Crystal, Case, Theory, Remark, Gain of s electrons in the atom's sphere (relative to the same atom without the defect)
amorphous form of InGaZnO₄, "Zn atom (with a share of the trapped electrons; neighbours O at 1.96, 1.98 and 2.18 Å; nearest metal In at 2.78 Å; 4.15 Å from the defect) at interstitial H (charge -1; as a hydroxyl; nearest metals Zn at 2.4 Å, Ga at 2.5 Å, Ga at 2.7 Å, Zn at 2.9 Å and Zn at 2.9 Å)", r2SCAN meta-GGA, "a learned potential made the glass; it may ionize in a larger cell; metals trap two of the electrons, and in HSE06 such forms are almost never as stable as charge +1", 0.05